First-principles data

According to rev-vdW-DF2, Ni(tmeda)Cl2 adsorbed on Ni/Si-terminated NiSi(111) precovered with 2.6 H per nm² (1.54 nm² cell, tmeda: tetramethylethylenediamine) (remark: this method missed its lab check on clean surfaces; an adsorbed state may be short-lived; it may split as it lands; it binds differently on the clean surface) has a weakening of adsorption relative to the clean surface (positive if weaker) of 0.39 eV.
According to r2SCAN+rVV10//rev-vdW-DF2, H2 on Ru(0001) with 6.9 preadsorbed CH3 per nm² (1.02 nm² surface supercell) (remark: the same calculation in rev-vdW-DF2 missed its lab check on clean surfaces; it may split as it lands) has a weakening of adsorption relative to the clean surface (positive if weaker) of 0.16 eV.
At the optB88-vdW//rev-vdW-DF2 level, AlH3(N(CH3)3) adsorbed on Al/Sc-terminated Al3Sc(111) precovered with 16.4 Al per nm² (1.16 nm² surface supercell) (remark: the same calculation in rev-vdW-DF2 missed its lab check on clean surfaces; the surface itself rearranges; an adsorbed state may be short-lived; it may split as it lands) shows a weakening of adsorption relative to the clean surface (positive if weaker) of 0.19 eV.
According to r2SCAN+rVV10//rev-vdW-DF2, Ti(CH3)2Cp2 adsorbed on Si-terminated C54-TiSi2(111) precovered with 17.6 Ti per nm² (1.82 nm² cell) (remark: the same calculation in rev-vdW-DF2 missed its lab check on clean surfaces; the program warned about an electronic state; it may split as it lands; it binds differently on the clean surface) has a weakening of adsorption relative to the clean surface (positive if weaker) of -2.35 eV.